| Crystal | Symmetry | System | Method | Remark | Base-10 logarithm of the permeability in atoms per meter per second at 100 °C | Base-10 logarithm of the permeability in atoms per meter per second at 400 °C | Base-10 logarithm of the permeability in atoms per meter per second at 800 °C |
|---|---|---|---|---|---|---|---|
| dititanium nitride | No. 136 | I_i migration, along [001], the fastest diffusion direction, p(HI) = p(H2) = 1 bar, assuming a dilute solution and no compound formation | PBEsol + harmonic transition-state theory on rescaled r²SCAN geometries and vibrations | not checked against measurements; the lowest interstitial has a host atom off its site, which may take a high barrier to reach; in the undisturbed crystal it would dissolve less, bind to vacancies more strongly and perhaps move faster; the small cell strains the interstitial, raising its energy; the small cell strains the saddle, raising its energy; one saddle of the network is mostly a move of host atoms, with an assumed prefactor; reaching this path from the most stable site may cost more | -76.9 | -35.5 | -16.2 |